Ga2 Mg1 N4 Si1 [Pmn21, #31] | HSE06+D3 | computed band gap: 4.67 eV
monoclinic tin difluoride | r²SCAN+rVV10 | computed band gap: 3.26 eV
Ag4SiO4 [P42/n] | DD-RSH-CAM with spin-orbit coupling | computed band gap: 2.50 eV
zirconium indium carbide (Zr4InC3) [P63/mmc, #194] | DFT-r2SCAN | computed band gap: 0.00 eV
ordered LaIn0.125Ga0.875O3 [P-1, #2] | DFT-HSE06 | computed band gap: 5.26 eV
ordered Hg0.25Cd0.75Te [P-4m2, #115] | DFT-PBEsol (remark: without spin-orbit coupling) | computed band gap: 0.25 eV; vs observed: Hg0.25Cd0.75Te (alloy, F-43m): optical gap = 1.03 eV (film, electrodeposited, annealed at 300 C, optical absorption)
barium niobium oxide (Ba2Nb2O7) [C2/m, #12] | DFT-HSE06 | computed band gap: 5.85 eV
Ba1 O6 Pt1 Te1 [P312, #149], start: r²SCAN | GW (G0W0@r²SCAN) | computed band gap: 4.45 eV